Simulation summary

mBEEF run on BaHAt (space group P4/nmm), (100) surface, 9.4 Å film finished: E_vac − E_VBM = 5.00 eV